Compound & Symmetry & Theory & Remark & Formation energy [eV/atom] & measured \\
\hline
CdGa$_2$HfO$_6$ & P$\bar{6}$m2 & LDA & - & -1.99 & - \\
ZnMnO2F2 & Cmmm & r²SCAN & doubtful: it includes the strain energy of another functional's geometry & -2.01 & - \\
Ti$_2$TeSe & P$\bar{6}$m2 & HSE06 & doubtful: it includes the strain energy of another functional's geometry & -0.90 & - \\
SrNiPdSi & R3m & PET-OMat-S (machine-learned potential) & - & -0.57 & - \\
Al$_2$SbAsS$_6$Se$_2$ & P1 & r²SCAN & - & -0.52 & - \\
ZrCoGe$_2$ & P4/nmm & LDA & - & -0.66 & - \\
Ce$_3$Pt$_4$Ge$_2$Si$_2$ & Immm & PET-OMat-S (machine-learned potential) & - & -1.05 & - \\
NaAg$_2$PS$_4$ & I$\bar{4}$2m & r²SCAN+D3(BJ) & - & -0.58 & - \\
KAgPtF$_6$ & P312 & HSE06 & doubtful: it includes the strain energy of another functional's geometry & -1.82 & - \\
Na$_6$Bi$_2$SC$_4$O$_{16}$ & Fd$\bar{3}$ & r²SCAN & - & -1.63 & - \\
SnSi$_6$C$_3$Ge$_4$ & Cm & LDA & - & 0.18 & - \\
Ti3S3SeTe2 & Cm & rev-vdW-DF2 & - & -1.05 & - \\
RuCo$_6$Ni$_2$ & Immm & GAM & doubtful: it includes the strain energy of another functional's geometry & 0.08 & - \\
WMo$_2$S$_3$Se$_3$ & Cm & r²SCAN+D3(BJ) & - & -0.88 & - \\
Sr$_3$As$_2$ (strontium arsenide) & R$\bar{3}$c & optB88-vdW & - & -1.31 & Sr3As2 (phase not stated): formation enthalpy -147.3 kcal/mol, or -1.278 eV/atom (298 K) \\
Ti$_2$MnF$_9$ & P$\bar{3}$m1 & r²SCAN & - & -3.49 & - \\
Pb$_2$NbO$_4$ & I4/mmm & HSE06 & - & -1.62 & - \\
Fe3Co4Si & I4/mmm & MS-PBEl & doubtful: it includes the strain energy of another functional's geometry & -0.32 & - \\
HfRuSi & Pnma & PBEsol & - & -0.95 & - \\
Ni$_2$PdCuSn$_4$ & P$\bar{3}$m1 & HSE06 & - & -0.30 & - \\
ScInS$_2$ & R3m & PBEsol & - & -1.34 & - \\
Bi$_2$AsSe$_2$ & C2/m & rev-vdW-DF2 & - & -0.23 & - \\
TaPt5 & P-62m & PET-OMAD-S (machine-learned potential) & - & -0.50 & - \\
Y$_2$ZnSnN$_4$ & Pm & LDA & doubtful: it includes the strain energy of another functional's geometry & -0.94 & - \\